First-principles data

compound & symmetry & method & remark & ω$_{max}$(Γ) [1/cm] \\
\hline
Rb2MgThSe4 & P2/m & PET-OMat-S (machine-learned potential) & without LO-TO splitting & 213 \\